Computed values

compound & space group & case & theory & remark & result \\
\hline
gas-phase ion-pair dissociation e⁻ + AuCl3 → AuCl2⁺ + Cl⁻ + e⁻ & - & - & ωB97M-V//ωB97X-D3(BJ) & not checked against measurements; a ground state's spin is unsure & thermodynamic energy threshold E_thr at 0 K 8.54 eV \\
elementary step MoO2F2* + * → MoO2F* + F* on Mo(110) & - & - & harmonic transition-state theory on RPBE//rev-vdW-DF2 & the saddle has no imaginary mode on a rigid slab; it probably has a faster way to split & log10 k_fwd (s⁻¹) at 200 °C 8.0; log10 k_fwd (s⁻¹) at 300 °C 8.9; log10 k_fwd (s⁻¹) at 400 °C 9.5; log10 of the reverse rate constant in s⁻¹ at 300 °C, per site at unit coverages 6.7; common logarithm of the reaction probability per molecule striking the surface from the gas at 300 °C 0.0 \\
Na–Sb pair (neutral atoms, isolated) & - & b = 0 trajectory on the lowest electronic state found, as a function of relative translational energy & scalar-relativistic CCSD(T) & not checked against measurements & minimum internuclear distance at a collision energy of 1 eV 2.143 angstrom; minimum internuclear distance at a collision energy of 3 eV 1.947 angstrom; minimum internuclear distance at a collision energy of 10 eV 1.597 angstrom; minimum internuclear distance at a collision energy of 30 eV 1.280 angstrom; minimum internuclear distance at a collision energy of 100 eV 0.996 angstrom; minimum internuclear distance at a collision energy of 300 eV 0.757 angstrom \\
the gas-phase reaction Mn(MeCp)(CO)3 → Mn(MeCp)(CO)2 + CO & - & - & a collision-limit estimate on ωB97M-V//PBE0-D3(BJ) & not checked against measurements; unsure, as CCSD(T) disagrees; a ground state's spin is unsure & maximum possible log10 k∞ at 200 °C, k∞ in s⁻¹ -0.8; maximum possible log10 k∞ at 300 °C, k∞ in s⁻¹ 2.7; maximum possible log10 k∞ at 400 °C, k∞ in s⁻¹ 5.1 \\
first transition state in the aqueous cleavage of the Si-Si bond of SiH-Si across the dimer of a nine-atom cage cut from Si(100) and capped with H (a cluster model of silicon) by F⁻ & - & 3 further explicit waters, etchant at 1 mol/L, associative path; at this point: Si-F forms & ωB97M-V/SMD//B3LYP-D4 & - & Wiberg bond order (WBO) of the silicon–silicon bond to the leaving group 0.86; net atomic charge of the silicon centre from intrinsic atomic orbitals 0.23 e; IAO charge on the leaving Si -0.05 e; WBI(Si–F, forming) 0.14 \\
gaseous Si(OH)3⁺ & - & singlet, cation of: trihydroxosilicon & ωB97X-D3(BJ) & - & ZPVE 1.189 eV; lowest harmonic frequency 303 1/cm; highest harmonic frequency ω_max 3856 1/cm \\
WC & P-6m2, #187 & free-standing (11-20) slab, 1.17 nm thick,, thickness 8 ML, temperature 300 K, current direction [0001], resolved by atomic-sphere weights & r2SCAN & magnetic here, unlike the bulk, perhaps spuriously; functionals differ widely on its moments & fraction of the ballistic conductance carried by layer 1 from the top (W/C) 23.2 %; fraction of the ballistic conductance carried by layer 2 from the top (W/C) 13.0 %; fraction of the ballistic conductance carried by layer 3 from the top (W/C) 9.1 %; fraction of the ballistic conductance carried by layer 4 from the top (W/C) 4.7 % \\
SF6 on unpassivated, bare Ti(0001) & - & intact molecule, surface coverage 0.84 nm^-2 & r2SCAN+rVV10 & the slab's magnetism is unchecked; the slab's magnetism is probably much exaggerated; at best metastable, as a reacted form is lower in r2SCAN+rVV10 & work function shift upon adsorption -0.11 eV; modulus of the adsorbate's Hirshfeld-projected spin magnetic moment 0.11 Bohr magnetons \\
the reaction SiCl* → Cl* + Si* on Si-terminated tetragonal WSi2(112) & - & - & RPBE//rev-vdW-DF2 & - & barrier height from the adsorbed reactant to the transition state 0.38 eV \\
SrIn4 & I4/mmm, #139 & crystal structure from r2SCAN & r2SCAN + spin-orbit coupling + Boltzmann transport with a constant mean free path & not checked against measurements & three-axis average of the transverse orbital MR at a field-mean free path product of 100 T nm 5.6 %; three-axis average of the transverse orbital MR at a field-mean free path product of 1000 T nm 93 %; three-axis-averaged longitudinal orbital magnetoresistance at Bλ = 100 T·nm 2.9 %; three-axis-averaged longitudinal orbital magnetoresistance at Bλ = 1000 T·nm 36 % \\
Ti–Co pair (neutral atoms, isolated) & - & b = 0 trajectory on the lowest electronic state found, as a function of relative translational energy & scalar-relativistic Hartree-Fock & not checked against measurements & minimum internuclear distance at a collision energy of 10 eV 1.514 angstrom; minimum internuclear distance at a collision energy of 30 eV 1.160 angstrom; minimum internuclear distance at a collision energy of 100 eV 0.899 angstrom; minimum internuclear distance at a collision energy of 300 eV 0.694 angstrom; minimum internuclear distance at a collision energy of 1000 eV 0.510 angstrom; minimum internuclear distance at a collision energy of 3000 eV 0.345 angstrom \\
gas-phase dissociation InMe(iPr) → In(iPr) + CH3 & - & - & B2GP-PLYP-D3(BJ)//ωB97X-D3(BJ) & not checked against measurements & BDE(0 K) 1.05 eV \\